Computed values

formula & theory & site-resolved spin magnetic moment of Co [μB] & site-resolved spin magnetic moment of V [μB] \\
\hline
full-Heusler Co$_2$VGa & AM05 & 0.00 & 0.00 \\